[PBEsol] MgCd4S5 (I-4): ΔEf = -0.78 eV per atom